{"formula": "C2H6(ads) → C2H5(ads) + H(ads) on the Rh(211) surface", "xc": "harmonic transition-state theory on RPBE//rev-vdW-DF2", "remark": "the reactant is unbound in this method, so this means little", "log10 k_fwd (s⁻¹) at 200 °C": 6.0, "log10 k_fwd (s⁻¹) at 300 °C": 7.1, "log10 k_fwd (s⁻¹) at 400 °C": 7.8}
{"formula": "CHNH(ads) → CNH(ads) + H(ads) on the Ru(10-15) surface", "xc": "harmonic transition-state theory on rev-vdW-DF2", "remark": "this method missed its lab check on barriers", "log10 k_fwd (s⁻¹) at 200 °C": 12.7, "log10 k_fwd (s⁻¹) at 300 °C": 12.8, "log10 k_fwd (s⁻¹) at 400 °C": 12.9, "log10(k_rev/s⁻¹) at 300 °C, per site at unit coverages": 6.6}
{"formula": "H-elimination step cyclo[C(CH3)CH2CH2CHCHCH]* → cyclo[C(CH3)CH2CHCHCHCH]* + H* on an Mo(110) slab", "xc": "harmonic transition-state theory on rev-vdW-DF2", "remark": "this method missed its lab check on barriers", "log10 k_fwd (s⁻¹) at 200 °C": 11.4, "log10 k_fwd (s⁻¹) at 300 °C": 11.8, "log10 k_fwd (s⁻¹) at 400 °C": 12.1, "log10(k_rev/s⁻¹) at 300 °C, per site at unit coverages": 5.2, "log10 of the reactive sticking coefficient at 300 °C": 0.0}
{"formula": "splitting of surface-bound PO into adsorbed oxygen and phosphorus atoms on Ir(211)", "xc": "harmonic transition-state theory on r2SCAN+rVV10//rev-vdW-DF2", "remark": "the same calculation in rev-vdW-DF2 missed its lab check on barriers", "log10 k_fwd (s⁻¹) at 200 °C": 3.0, "log10 k_fwd (s⁻¹) at 300 °C": 4.6, "log10 k_fwd (s⁻¹) at 400 °C": 5.8, "log10(k_rev/s⁻¹) at 300 °C, per site at unit coverages": 1.3}